Calculated properties

crystal, space group, system, method, result
β-MoNi₄, -, uniaxially strained by +0.75% along [110], PBEsol, average DOS within approximately ±0.2 eV of the Fermi level 1.018 states/eV per atom; energy relative to the unstrained structure 0.394 meV per atom; stress along the uniaxial loading direction (positive for tension) 1.728 GPa
SrPb5Te6, C2/m, +1.5% biaxial strain in the (001) plane, HSE06, volume 36 Å^3/atom